Calculated properties

r²SCANh gives trigonal Ta2V4O9 (space group P-3c1) an energy of formation of -2.86 eV/atom.

HSE06+D3 predicts that orthorhombic PoO2 (space group Pbca) has a net moment of 0.00 μB/atom.

r2SCAN meta-GGA gives spinel CoFe2S4 a volume of 16.9 Å³/atom.

r2SCAN meta-GGA predicts that monoclinic CuB3SeS3 (space group C2/m) has a density of 3.74 g/cm³, an energy above competing phases of 99 meV/atom and a cohesive energy of 4.54 eV/atom.

r2SCAN meta-GGA predicts that the (120) surface plane of orthorhombic Lu5TiPt6 (space group Amm2) has a surface energy of 1.44 J/m2.

r²SCAN+rVV10 predicts that As2Te3 (space group P-3m1) has an energy of formation of 0.01 eV/atom. When As2Te3 (C2/m) is measured, the formation enthalpy is -9 kcal/mol (298 K).

Boltzmann equation in r²SCAN predicts that monoclinic AgScV2Te4 (space group P21/m) (temperature: 300) (remark: without scattering by spins) has a mean lattice thermal conductivity at 300 K by the Boltzmann equation in r2SCAN of 0.74 W/(m K), a lattice thermal conductivity in its worst direction at 300 K by the Boltzmann equation in r2SCAN of 0.52 W/(m K) and a ratio of the best direction's lattice thermal conductivity to the worst's at 300 K by the Boltzmann equation in r2SCAN of 1.75.

r²SCAN+U gives monoclinic Hg2Ni3O8 (space group C2/m) an energy of formation of -0.63 eV/atom.

HSE06 hybrid DFT gives CsHgGaTe3 (space group C2/c) a calculated least direct gap of 1.70 eV.

r2SCAN meta-GGA predicts that cubic Zn4Be3Si3O13 (space group P-43n) has a calculated least direct gap of 3.80 eV.

r²SCAN+U gives tetragonal K2CuOsO6 (space group I4/mmm) a net moment of 0.00 μB/atom.

r2SCAN meta-GGA predicts that Ga2TaNb3O12 (space group Cmmm) has a density of 6.56 g/cm³, an energy above competing phases of 19 meV/atom and a cohesive energy of 6.39 eV/atom.

DFT (PBEsol) predicts that the (01-18) surface plane of rhombohedral Ge2Te3 (space group R-3m) has a surface energy of 0.25 J/m2.

r²SCAN+rVV10 predicts that Sr2TiTaO6 (space group Fm-3m) has a bulk modulus of 193 GPa.

HSE06+D3 predicts that trigonal Cu4Ge2HI4Br (space group P3m1) has an energy of formation of -0.21 eV/atom.

r²SCAN+U with independent particles and r²SCAN+U's gap predicts that tetragonal Fe3O4 (space group P41) (gap: own, wavelength: 700, thickness: 300) has a spread of the onset of absorption between polarisations of 0.04 eV, an absorption coefficient at 700 nm of 2.00 per μm, a limiting solar efficiency of a film 300 nm thick of 21.7 % and an electronic permittivity by independent particles of 6.21.

r2SCAN meta-GGA gives the (101) surface plane of triclinic Ba3Al6Ge2O16 (space group P1) (remark: perhaps lowered by a distortion) a surface energy of 1.31 J/m2.

r²SCAN+rVV10 gives monoclinic PtSi2As2 (space group P21/c) a net moment of 0.00 μB/atom.

HSE06 hybrid DFT predicts that orthorhombic CdGaAsS (space group Pca21) has a calculated band gap of 1.72 eV.

r2SCAN meta-GGA predicts that the (101) surface plane of tetragonal Cs8Ta6O19 (space group I4/m) has a surface energy of 0.26 J/m2.

r²SCAN, over all directions gives monoclinic Sn4Ge4SeS7 (space group P21) a mean electron mass of 0.40 m_e.

HSE06 hybrid DFT gives wurtzite ZnO (space group P63mc) (temperature: 300) a lattice thermal conductivity along c at 300 K by the Boltzmann equation in HSE06 of 58.54 W/(m K). As measured, it has a thermal conductivity of 54 W/(m K) (single crystal, along c, 300 K).

r²SCAN+rVV10 predicts that CaEuCdSb2 (space group Cmc21) (remark: the magnetic order is undecided) has a largest atomic moment of 6.87 μB, a magnetisation of 0.53 T and a lead of parallel spins over the best other order of 1 meV per magnetic atom.

r2SCAN meta-GGA predicts that the (10-1) surface plane of monoclinic TcOsGa2AlGe (space group C2) has a surface energy of 1.88 J/m2.